First-principles data

Na2CdSnO4 (P2/m), neutral Na-on-Sn antisite, 32-atom cell, from the pure elements | DFT (LDA) (remark: doubtful: it includes the strain energy of another functional's geometry) | ΔEf: 4.69 eV
CuPt3Sc2Si4 (No. 115), neutral Sc(Pt) center (5-fold site), relative to the pure elements, supercell of 40 atoms | r²SCAN+D3(BJ) (remark: doubtful: it includes the strain energy of another functional's geometry) | ΔEf: 3.13 eV
Al4Ca5 (No. 12), Sn(Al) center (next to 1 Al), substituted fraction x = 1/16 | SG4 (remark: doubtful: it includes the strain energy of another functional's geometry) | substitutional energy: -1.41 eV
S3Sc2 (No. 70), Se(S) center (site 2 of 2), substituted fraction x = 1/24 | DD-RSH-CAM | theoretical maximum gap around the Fermi energy: 2.278 eV | theoretical E_LUMO − E_HOMO: 2.278 eV [experiment: undoped S3Sc2 (Fddd): band gap 2.8 eV]
Ag7Al (No. 139) | EAM (force field) | K0: 100 GPa
Cu2GeSe3 (No. 157), Al(Ge) center, substituted fraction x = 1/6 | DFT-PBEsol | density of electronic states g(E) within roughly 0.4 eV on either side of the Fermi level: 0.399 states/eV per atom
AlMnTe4 (No. 10), 2D sheet, 1L | mBEEF | work function Φ: 5.54 eV
Hf2N (Pnnm), (001) surface, 6.4 Å film | LDA+SOC (remark: doubtful: it includes the strain energy of another functional's geometry) | surface energy σ: 2.72 J m⁻²
CoNbRu3Ti3 (No. 38) | DFT-r2SCAN | density of electronic states g(E) within roughly 0.4 eV on either side of the Fermi level: 0.454 states/eV per atom | DOS spin polarization near EF: 32.45 % | largest on-site spin moment: 1.624 μ_B
MoS5SeTa2 (No. 8) | rVV10 | softest optical mode frequency at q = 0 (negative if unstable): 103.4 1/cm
ordered Sc0.5In0.5N (No. 26) | DFT-PBEsol | hole conductivity effective mass (directional harmonic mean): 1.592 m0 | modulus of rigidity (Hill average): 43.58 GPa | Young's modulus (Voigt–Reuss–Hill average): 118.4 GPa | Poisson's ratio νH in the Hill approximation: 0.358 | longitudinal sound velocity vl (polycrystalline): 6.114 km s⁻¹ | polycrystalline shear wave velocity: 2.874 km s⁻¹
AlNiRhY2(100) (No. 44), thickness t = 8.2 Å | DFT-r2SCAN | density of electronic states g(E) within roughly 0.2 eV on either side of the Fermi level: 0.820 states/eV per atom
AuKS3 (No. 15) | DFT-HSE06 | minimum interatomic distance: 2.079 angstrom
Co3Rh2(11-20) (No. 166), thickness t = 10.3 Å | optPBE-vdW | density of electronic states g(E) within roughly 0.2 eV on either side of the Fermi level: 1.378 states/eV per atom | DOS spin polarization near EF: -36.52 % | largest on-site spin moment: 1.950 μ_B
Nb2Pd (P4/nmm), V substituting for Nb (next to 13 Nb and 1 Pd), 1 in 16 | DFT-r2SCAN | substitutional energy: 0.24 eV
Br2NbO (No. 5), 2D sheet, 2L | HSE06+D3 | conduction band minimum below the vacuum level: 4.45 eV
Ca2Ge2Pt (No. 12), neutral Pt(Ge) center (9-fold site), 30-atom simulation cell | r²SCAN+SOC | density of electronic states g(E) within roughly 0.4 eV on either side of the Fermi level: 0.401 states/eV per atom
Ba2MgO6Ru (No. 225) | r²SCAN-L (remark: not the ground state) | density of electronic states g(E) within roughly 0.4 eV on either side of the Fermi level: 0.351 states/eV per atom | DOS spin polarization near EF: 86.95 % | largest on-site spin moment: 1.274 μ_B
Zr4N4TeSe (C2/m) | DFT-PBEsol | density of electronic states g(E) within roughly 0.4 eV on either side of the Fermi level: 0.067 states/eV per atom | alloy formation enthalpy from the P63/mmc parent compounds Zr2N2Se and Zr2N2Te: 17.91 meV per atom
Co2CuPt3(101) (No. 123), thickness t = 10.4 Å | EV93 | density of electronic states g(E) within roughly 0.2 eV on either side of the Fermi level: 0.861 states/eV per atom | DOS spin polarization near EF: -54.45 % | largest on-site spin moment: 2.065 μ_B
AsMgRu (No. 62), neutral O(i) center, relative to the pure elements, supercell of 24 atoms | r²SCAN+D3(BJ)-ATM | ΔEf: -1.76 eV
Co4MnY (No. 216), neutral Va(Co) center, 24-atom simulation cell | optPBE-vdW (remark: doubtful) | net spin magnetic moment per cell: 35.82 μ_B
CdF6Zr (No. 225) | DFT-PBEsol | V/N: 18.8 Å3/atom
RuB2, (110) film, about 7 Å thick, with C for the outermost B | DFT-PBEsol | density of electronic states g(E) within roughly 0.2 eV on either side of the Fermi level: 0.359 states/eV per atom
NNi3(11-20) (No. 182), thickness t = 4.5 Å | DFT-PBEsol | surface energy σ: 2.13 J m⁻²
AgPd2Sr2 (No. 127), In(Pd) center, substituted fraction x = 1/12 | DFT-HSE06 | density of electronic states g(E) within roughly 0.4 eV on either side of the Fermi level: 0.370 states/eV per atom
As2Cs3Na2Rb (No. 156) | DFT-r2SCAN | electron effective mass: 0.17 m0
Co4Cu (R-3m) | DFT-r2SCAN | formation enthalpy: 0.03 eV/atom
FeGaHf4 (No. 124), Pb(Ga) center, substituted fraction x = 1/4 | r²SCAN+rVV10 (remark: doubtful: it includes the strain energy of another functional's geometry) | substitutional energy: 1.00 eV
MnPdTe2 (No. 160), P(Te) center (next to 3 Mn and 1 Pd), substituted fraction x = 1/14 | HSEsol | net spin magnetic moment per cell: 24.16 μ_B | largest on-site spin moment: 4.342 μ_B
Ba2O8Si3(100) (No. 14), thickness t = 12.4 Å | HSEsol (remark: doubtful: it includes the strain energy of another functional's geometry) | surface energy σ: 0.66 J m⁻²
Mn4SnSb3 (P-6m2) | DFT-PBEsol | a-axis length: 3.995 angstrom | cell parameter along the c axis: 10.83 angstrom